{"formula": "Mg10GeBi", "sg": "C2", "xc": "r2SCAN", "calculated band gap [eV]": 0.00}
{"formula": "2H-LiNbS2", "case": "at 2 GPa", "xc": "HSE06@PBE", "calculated band gap [eV]": 1.09}
{"formula": "ordered W0.5Mo0.5O3", "sg": "P4cc", "case": "-1.6% biaxial strain in the (001) plane", "xc": "PBE", "calculated band gap [eV]": 0.96}
{"formula": "ordered Sn1.5Si1.5N4", "sg": "Pm", "case": "-1.2% biaxial strain in the (010) plane", "xc": "HSE06@PBE", "calculated band gap [eV]": 2.99}
{"formula": "ordered GaSb0.5PAs0.5", "sg": "Imm2", "xc": "PBEsol", "calculated band gap [eV]": 0.00}
{"formula": "Hf3GeO8", "sg": "P-4m2", "xc": "HSE06@PBE", "calculated band gap [eV]": 2.55}
{"formula": "GeSiC2", "sg": "P-6m2", "case": "+0.75% biaxial strain in the (0001) plane", "xc": "PBE0@PBE", "calculated band gap [eV]": 2.67}
{"formula": "In5PNSb3", "sg": "R3m", "xc": "PBEsol", "calculated band gap [eV]": 0.00}